Simulation summary

LaYRuCu, (110) film, about 7 Å thick by rMS-RPBEl -> work function 3.00 eV
Co5Pt4, (110)-cut slab, around 11 Å thick, {100} surface in the parent cubic setting, substitutional Cu on the outermost Co sites by HSE -> work function 4.91 eV
C3GeSi3Sn [Amm2, no. 38], (010) facet, thickness t = 13.8 Å by optPBE-vdW -> work function 5.00 eV
La2Pd2Pt [Immm, no. 71], (001) facet, thickness t = 12.1 Å by rev-vdW-DF2 -> work function 2.47 eV
Bi5Sn2Sr4 [P2/m, no. 10], (100) facet, thickness t = 16.0 Å by MS0 -> work function 4.06 eV
AsNi5Te2 [I4/mmm, no. 139], nanosheet, 2-layer slab by rVV10 -> work function 4.27 eV
NbSnTa [I4mm, no. 107], (100) facet, thickness t = 8.8 Å by HSE -> work function 3.95 eV
CaCuGa2Pd [I-4m2, no. 119], (100) facet, thickness t = 8.5 Å by r2SCAN-L -> work function 3.78 eV
Hf2VSnSe8 [P2/m], sheet, 2 layers by GAM (remark: not the ground state; doubtful) -> work function 5.34 eV
TiV2Cr [P4/mmm], (110) surface, 4.1 Å film by HSE -> work function 4.50 eV
BaNiGa2 [R-3m], (10-10) surface, 3.6 Å film by HSE -> work function 3.30 eV
Si6V2W [C222, no. 21], (001) facet, thickness t = 6.4 Å by r²SCAN -> work function 4.17 eV
Heusler ScPd2Al [Fm-3m], (110) surface, 4.5 Å film by GGA-PBEsol -> work function 3.75 eV
AlIr2SbTa2 [I-42d, no. 122], (110) facet, thickness t = 8.6 Å by r²SCAN -> work function 4.38 eV
GeTi3 [Cmcm, no. 63], (100) facet, thickness t = 9.0 Å by LDA -> work function 3.16 eV
ordered YGa0.2Al0.8 [P4/mmm, no. 123], (110) facet, thickness t = 10.1 Å by GGA-PBEsol -> work function 3.35 eV